Simulation summary

- rhombohedral RbTcCl6 in R-3m: r²SCAN+rVV10 mean interband ε2 from 800 to 2500 nm 1.5